Q: What does r²SCAN + spin-orbit coupling give for electron transport in NiSi<sub>3</sub>P<sub>4</sub> (space group I-42m) (remark: The undoped crystal's own electrons and holes change the coefficient by 10 μV/K or more up to 10¹⁹ per cm³ at 600 K and up to 10²⁰ at 900 K, and the second set's often at heavier doping and lower temperature too. Those values hang on the gap, and on giving electrons and holes the same relaxation time. r2SCAN usually makes a gap too narrow. HSE06 gives these bands a gap of 0.90 eV)?
A: The Seebeck coefficient at 900 K and a carrier concentration of 1e+18 cm⁻³ is -3 μV/K, the Seebeck coefficient at 900 K and a carrier concentration of 1e+19 cm⁻³ is -119 μV/K, the Seebeck coefficient at 900 K and a carrier concentration of 1e+20 cm⁻³ is -287 μV/K and the Seebeck coefficient at 900 K and a carrier concentration of 1e+21 cm⁻³ is -140 μV/K.